{"formula": "Mg3HgS4", "sg": "Pmn21", "case": "magnesium monovacancy, site 4b at 0.25 0.67 0.0", "xc": "r2SCAN with HSE06 band edges", "remark": "further charges may be stable", "emission bandwidth at 300 K for electron capture by a center of charge -1 [eV]": 0.47}
{"formula": "YCr2Si2", "sg": "I4/mmm", "case": "(001) slab, half a plane of Y termination above Si", "xc": "DFT-r2SCAN", "E_surf [J/m²]": 2.07}
{"formula": "CdInAsS", "sg": "R3m", "case": "cadmium monovacancy", "xc": "r2SCAN+rVV10 with HSE06 band edges", "remark": "further charges may be stable", "ZPL (e⁻ capture at q = -1) [eV]": 0.38, "relaxation energy for electron capture in charge state -1 [eV]": 0.66, "average phonon energy ⟨ħω⟩ for electron trapping at a defect of charge -1 [meV]": 15, "HR factor S, lower limit (e⁻ capture, charge state -1)": 43.1, "classical CC-diagram barrier to nonradiative electron trapping by a defect of charge -1 [eV]": 0.03}
{"formula": "BaP10", "sg": "Cmc21", "case": "(110) surface, ending in P over P and P, from the bulk band edges", "xc": "DFT-r2SCAN", "ionization potential [eV]": 5.17}
{"formula": "HfZr3O8", "sg": "P1", "case": "oxygen-site fluorine, site 1a at 0.34 0.36 0.4", "xc": "r2SCAN with HSE06 band edges", "number of unpaired electrons per defect of charge +1": 0.00, "number of unpaired electrons per defect of charge 0": 1, "number of unpaired electrons per defect of charge -1": 0.00}
{"formula": "K2LiAlH6", "sg": "R-3m", "case": "(01-12) slab, K termination above H", "xc": "DFT-r2SCAN", "E_surf [J/m²]": 0.35}
{"formula": "Ba3LaIrO6", "sg": "R-3c", "case": "(11-20) slab, 2 Ba termination above 2 O, from the bulk band edges", "xc": "DFT-HSE06", "EA [eV]": -0.15}
{"formula": "beta-Cu3V2O8", "case": "(010) slab, O (out of CuO) termination above Cu (out of CuO), O, V, CuO4, V, O and CuO, from the bulk band edges", "xc": "DFT-HSE06", "ionization potential [eV]": 7.33}
{"formula": "W2MoSe6", "sg": "P-6m2", "case": "Se on Mo's site", "xc": "r2SCAN+rVV10 with HSE06 band edges", "number of unpaired electrons per defect of charge +1": 1, "number of unpaired electrons per defect of charge 0": 0.00, "number of unpaired electrons per defect of charge -1": 1, "number of unpaired electrons per defect of charge -2": 0.00}
{"formula": "LaRh2Sn4", "sg": "Pnma", "case": "(101) slab, Sn termination above Sn, Sn and 2 La", "xc": "DFT-r2SCAN", "work function φ [eV]": 3.53}
{"formula": "Rb2GeS3", "sg": "C2/m", "case": "germanium-site antimony, in the growth that favours it most", "xc": "r2SCAN+rVV10 with HSE06 band edges", "formation energy in the +1 charge state with the Fermi level at the valence band maximum [eV]": -0.63, "formation energy in the 0 charge state with the Fermi level at the valence band maximum [eV]": 1.01, "formation energy in the -1 charge state with the Fermi level at the valence band maximum [eV]": 2.90}
{"formula": "alpha-Al2O3", "case": "magnesium–zirconium defect pair (Mg_Al–Zr_Al)", "xc": "DFT-r2SCAN", "pair binding energy ((Mg_Al–Zr_Al)^× formed from Mg_Al′ + Zr_Al^•, energy released on pairing) [eV]": 0.57, "pair binding energy ((Mg_Al–Zr_Al)′ formed from Mg_Al′ + Zr_Al^×, energy released on pairing) [eV]": 0.14, "pair binding energy ((Mg_Al–Zr_Al)′′ formed from Mg_Al′ + Zr_Al′, energy released on pairing) [eV]": -0.42}
{"formula": "YNiP", "sg": "P63/mmc", "case": "(0001) slab, half a plane of Y termination above NiP", "xc": "DFT-r2SCAN", "displacement of surface yttrium atoms away from the middle of the slab [angstrom]": -0.34}
{"formula": "Sr3(BO3)P", "sg": "P63/mmc", "case": "O on P's site", "xc": "DFT-HSE06", "E(+/0) - E_VBM [eV]": 1.72, "E_CBM - E(+/0) [eV]": 1.19, "E(0/-) - E_VBM [eV]": 2.49, "E_CBM - E(0/-) [eV]": 0.42}
{"formula": "Mg2Ni3Ga", "sg": "R-3m", "case": "(01-12) surface, ending in half a plane of NiGa over Mg", "xc": "DFT-r2SCAN", "displacement of surface gallium atoms away from the middle of the slab [angstrom]": 0.01, "displacement of surface nickel atoms away from the middle of the slab [angstrom]": -0.23}
{"formula": "2H-MoS2", "sg": "P63/mmc", "case": "C on S's site next to Re on Mo's site", "xc": "DFT-r2SCAN", "remark": "the donor level of Re_Mo is probably too deep", "pair binding energy ((C_S–Re_Mo)^• formed from C_S^× + Re_Mo^•, energy released on pairing) [eV]": 0.23, "pair binding energy ((C_S–Re_Mo)^× formed from C_S′ + Re_Mo^•, energy released on pairing) [eV]": 0.69, "pair binding energy ((C_S–Re_Mo)′ formed from C_S′ + Re_Mo^×, energy released on pairing) [eV]": 0.89}
{"formula": "In2GaF5", "sg": "C2/c", "case": "Sn on In's site, in the growth that favours it most", "xc": "r2SCAN+rVV10 with HSE06 band edges", "remark": "further charges may be stable", "formation energy in the +1 charge state with the Fermi level at the valence band maximum [eV]": -0.79, "formation energy in the 0 charge state with the Fermi level at the valence band maximum [eV]": 1.22}
{"formula": "Ga3AlP4", "sg": "I-42m", "case": "gallium-site magnesium, site 4d at 0 0.5 0.25", "xc": "r2SCAN with HSE06 band edges", "E(0/-) - E_VBM [eV]": 0.07, "E_CBM - E(0/-) [eV]": 2.22}
{"formula": "La2SiO5", "sg": "P21/c", "case": "oxygen monovacancy, site 4e at 0.11 0.13 0.95", "xc": "r2SCAN with HSE06 band edges", "remark": "further charges may be stable", "zero-phonon line for hole capture in charge state +1 [eV]": 3.62, "dFC (hole capture, initial charge state +1) [eV]": 0.96, "mean energy of the phonons coupled to hole capture by a centre of charge +1 [meV]": 45, "lower-bound Huang-Rhys factor for capture of a hole by the defect with charge +1": 21.4, "classical barrier ΔEb for non-radiative hole capture in the +1 charge state [eV]": 1.82, "vertical emission energy for radiative hole capture by the +1 state [eV]": 2.65}
{"formula": "AgCuCdSnSe4", "sg": "I-4", "case": "F on Se's site", "xc": "DFT-HSE06", "E(+/0) - E_VBM [eV]": 0.61, "E_CBM - E(+/0) [eV]": 0.00}
{"formula": "Cu3SbSe3", "sg": "Pnma", "case": "Sb vacancy", "xc": "DFT-HSE06", "remark": "further charges may be stable", "E(2-/3-) - E_VBM [eV]": 0.94, "E_CBM - E(2-/3-) [eV]": 0.38}
{"formula": "CaIn2F8", "sg": "C2/m", "case": "hydrogen interstitial", "xc": "r2SCAN with HSE06 band edges", "number of unpaired electrons per defect of charge +1": 0.00, "number of unpaired electrons per defect of charge 0": 1, "number of unpaired electrons per defect of charge -1": 0.00}
{"formula": "tetragonal Sr2MgWO6", "case": "strontium-on-magnesium antisite defect", "xc": "r2SCAN with HSE06 band edges", "ZPL (e⁻ capture at q = +1) [eV]": 3.43, "relaxation energy for electron capture in charge state +1 [eV]": 1.50, "average phonon energy ⟨ħω⟩ for electron trapping at a defect of charge +1 [meV]": 56, "HR factor S, lower limit (e⁻ capture, charge state +1)": 26.9, "classical CC-diagram barrier to nonradiative electron trapping by a defect of charge +1 [eV]": 0.62, "peak emission energy Eem for electron capture at charge +1 (if radiative) [eV]": 1.92}
{"formula": "BiSbTe3", "sg": "R3m", "case": "bismuth-site lead, in the growth that favours it most", "xc": "r2SCAN+rVV10 with HSE06 band edges", "formation energy in the 0 charge state with the Fermi level at the valence band maximum [eV]": 0.32, "formation energy in the -1 charge state with the Fermi level at the valence band maximum [eV]": 0.32}